The (311) surface plane of cubic LiMg2Si (Fm-3m, No. 225) was studied in PBE, where its electron work function equals 3.31 eV. Within PBE, the (001) surface plane of orthorhombic ScGa2 (Imma, No. 74) is found to have an electron work function of 3.29 eV. Within r2SCAN+rVV10, the (110) surface plane of cubic KAcPb2 (Fm-3m, No. 225) is found to have an electron work function of 3.26 eV. The (001) surface plane of tetragonal ZrPS (P4/nmm, No. 129) was studied in r2SCAN+rVV10, where its electron work function equals 4.58 eV. Within r2SCAN+rVV10, the (0001) surface plane of rhombohedral LiSc2Po2Te2 (R-3m, No. 166) is found to have an electron work function of 6.05 eV. The (211) surface plane of cubic Zr2RePd (Fm-3m, No. 225) was studied in r2SCAN+rVV10, where its electron work function equals 3.74 eV. Within r2SCAN, the (010) surface plane of orthorhombic CeOs2RhB2 (Cmmm, No. 65) (alt. termination) is found to have an electron work function of 2.77 eV. The (221) surface plane of cubic BaBi3 (Pm-3m, No. 221) was studied in r2SCAN+rVV10, where its electron work function equals 3.45 eV. Within r2SCAN+rVV10, the (111) surface plane of cubic LiSc2Ru (Fm-3m, No. 225) is found to have an electron work function of 2.90 eV. Within r2SCAN+rVV10, the (041) surface of Ca2InN (Cmcm) is found to have an electron work function of 3.11 eV. The (100) surface plane of cubic Ir2P (diiridium phosphide) (Fm-3m, No. 225) was studied in PBE, where its electron work function equals 5.10 eV. Within PBE, the (100) surface plane of B2 PdBe is found to have an electron work function of 4.46 eV. Within r2SCAN+rVV10, the (112) surface plane of tetragonal ZrVAs (I4/mmm, No. 139) is found to have an electron work function of 4.01 eV. The (110) surface of CaPtSi3 (I4mm) was studied in r2SCAN, where its electron work function equals 4.18 eV. The (100) surface of YNiSb (F-43m) (no spin) was studied in r2SCAN+rVV10, where its electron work function equals 3.40 eV. Within r2SCAN+rVV10, the (20-1) surface plane of triclinic Ca3La8N9H2 (P-1, No. 2) is found to have an electron work function of 2.03 eV.